First-principles data

formula; symmetry; system; theory; remark; result
amorphous SiO2 with 4.1 OH per nm²; -; reaction O-H* + CoCp(CO)2 → O-Co(CO)2* + CpH (CoCp(CO)2 = dicarbonyl(cyclopentadienyl)cobalt), 1.45 nm² cell, gas at 10 Pa; transition-state theory on rev-vdW-DF2//r2SCAN+rVV10; "this method missed its lab check on sticking probabilities; a lower path may exist; one patch of a glass that a learned potential made; other bonds change too; the slab has a lower form"; "Arrhenius activation energy for reaction from the adsorbed state (250 °C) 1.89 eV; log10 of the rate constant from the adsorbed state in s⁻¹ at 250 °C -5.1; log10 of the backward rate constant (s⁻¹) at 250 °C 7.0; log10 of the probability of reaction per gas-surface collision at 250 °C -15.8"
pristine (-111) facet of m-HfO2; -; "C atom (bonded to 3 H and Si; one of 2 alike) of intact adsorbed SiMe2(NMe2)2, areal coverage of 0.76 per square nanometer"; HSE06 ΔSCF on r2SCAN+rVV10 geometries; "its lab check passed, but had no case like this; at best metastable, as a reacted form is lower"; C 1s binding energy (referenced to the vacuum level of the adsorbate-free surface, calibrated to one measured line) 289.60 eV
diamond cubic elemental silicon; No. 227; Mg_Si defect, charge 0, spin 1, about C3v symmetry, nucleus: Si with 4 Si at 2.32 to 2.36 Å, 2.32 Å from the atom with the most spin, mean of 3 alike; DD-PBE0 on HSE06 geometries; the isotropic part lacks core polarization; "²⁹Si Fermi contact term 2.64 MHz; A_dip(²⁹Si) (A∥ = A_iso + 2A_dip) -0.86 MHz"
corundum (aluminum(III) oxide); -; H_i-Si_Al pair, charge -1, spin 1/2, about C3 symmetry, nucleus: Al with 6 O at 1.84 to 1.98 Å, 3.2 Å from the atom with the most spin, mean of 3 alike; r2SCAN on HSE06 geometries; -; spin-up minus spin-down electron count in the atom's Voronoi cell 0.003 electrons
4H-carborundum; -; N_i-C_i pair, 4H polytype, charge 0, spin 1/2, about C1 symmetry, nucleus: C with 1 C at 1.43 Å and 3 Si at 1.85 to 1.90 Å, 1.43 Å from the atom with the most spin; DD-PBE0 on HSE06 geometries; this charge is never the stable one; "isotropic ¹³C hyperfine coupling constant -10.7 MHz; dipolar ¹³C hyperfine coupling constant T (A∥ = a_iso + 2T) 6.59 MHz; spin-up minus spin-down electron count in the atom's Voronoi cell 0.066 electrons"
TS1 of Si-N scission by HF(aq) (silicon nitride modeled as the cluster Si(NHSiH3)(NH2)2-NHSiH3); -; "3 further explicit waters, etchant at 1 mol/L, associative path; at this point: Si-F forms"; ωB97M-V/SMD//B3LYP-D4; -; "Wiberg bond index of the Si–N bond to the leaving group 0.80; IAO-derived charge of the silicon center 1.75 e; net atomic charge of the leaving N from IAO population analysis -1.18 e; Wiberg index for the partially formed Si-F bond 0.16"
the reaction AlH2(CH3)* → AlH2* + CH3* on Al/Ir-terminated IrAl(110); -; -; rev-vdW-DF2; "this method missed its lab check; the barrier may be far too high, as the path may not begin at the reactant's lowest pose"; transition-state energy relative to the gas-phase reactant -2.42 eV
gaseous InMe2(SMe); -; name: (methanethiolato)dimethylindium; ωB97M-V//ωB97X-D3(BJ); not checked against measurements; "VIE 8.55 eV; adiabatic IE 8.03 eV; adiabatic EA 0.54 eV; vertical detachment energy of the anion 1.39 eV"